First-principles data

Q: What does r2SCAN give for monoclinic O2 S3 Sb2 Sr2 in C2/m (-1.2% isotropic strain within the (001) plane) (remark: without LO-TO splitting)?
A: The maximum zone-center phonon frequency (no LO-TO splitting) is 651 cm-1.

Task: estimate the PET-OMat-S (machine-learned potential) result for Ni5Au in P4/mmm.
Answer: bulk modulus B 187 GPa

Task: estimate the MACE-MPA-0 (machine-learned potential) result for BaSrPd2As2 in P-3m1.
Answer: lowest ω_opt(Γ) (< 0 if imaginary) 60.24 cm-1

Q: What does r2SCAN give for t-HfO2 (-3% isotropic strain within the (110) plane)?
A: The strain perpendicular to the (110) plane is 1.193 %.

Task: estimate the PBEsol result for monoclinic Ag5 F8 Sc1 in C2/m (remark: without LO-TO splitting).
Answer: maximum zone-center phonon frequency (no LO-TO splitting) 470 cm-1

Task: estimate the PBEsol+SOC result for Fe6CoNi2Pd3 in C2/m.
Answer: magnetic moment 1.66 μB per atom

Task: estimate the BEEF-vdW result for rhombohedral Cu1 Mn2 Y1 in R3m.
Answer: density of states N(E) averaged over approximately EF ± 0.2 eV 0.572 states/eV per atom and Fermi velocity averaged over the Fermi surface 1.761 10⁵ m/s

Q: What does PBEsol give for monoclinic Cd1 Mg1 Se3 Zn1 in P2_1?
A: The hole conductivity effective mass (directional harmonic mean) is 0.375 m₀, the Voigt–Reuss–Hill shear modulus is 17.95 GPa, the E_VRH is 48.49 GPa, the highest Gamma-point phonon wavenumber of the calculated cell is 276.4 cm-1, the energy relative to the composition-weighted average of MgZn2Se3 and MgCd2Se3 in their Cmc21 forms is 0.729 meV atom⁻¹ and the Poisson's ratio νH in the Hill approximation is 0.350.

Task: estimate the r2SCAN result for rhombohedral Al4 Ge3 O14 Si1 in R-3m (remark: without LO-TO splitting).
Answer: maximum zone-center phonon frequency (no LO-TO splitting) 1025 cm-1

Task: estimate the HSE06 result for tetragonal Ga1 Mg4 Zn1 in I422.
Answer: bulk modulus B 47 GPa

Q: What does r2SCAN give for tetragonal As2 Nb1 Si2 Zr1 in P4mm?
A: The enthalpy of formation is -0.74 eV atom⁻¹.

Q: What does HSE06 give for trigonal Au1 La1 Sb2 Zn1 in P3m1 (remark: without LO-TO splitting)?
A: The maximum zone-center phonon frequency (no LO-TO splitting) is 178 cm-1.

Task: estimate the Stillinger-Weber (force field) result for orthorhombic Cd1 Hg2 S1 Te3 Zn1 in Amm2 (-2.4% biaxial strain parallel to (001), zero out-of-plane strain).
Answer: E_strain 11.69 meV atom⁻¹ and direction-averaged in-plane stress σip (positive for tension) -2.727 GPa

Task: estimate the r2SCAN result for tetragonal Al2 As3 In2 Sb1 in P-4m2 (uniaxial [001] strain of -0.75%) (remark: without LO-TO splitting).
Answer: maximum zone-center phonon frequency (no LO-TO splitting) 353 cm-1

Q: What does PBEsol+DMFT give for rhombohedral Co2 Mn1 Sn4 in R-3m?
A: The largest persistent d-electron local moment in the paramagnet is 1.652 μB, the highest instantaneous on-site magnetic moment of the d electrons is 2.473 μB and the quasiparticle mass enhancement factor m*/mb is 2.096.

Task: estimate the r2SCAN result for trigonal ordered Ge0.6875Si0.3125 in P3m1.
Answer: lattice constant a 3.949 angstrom, lattice constant c 25.93 angstrom, crystal density 4.455 g/cm3 and average nearest-neighbor distance 2.411 angstrom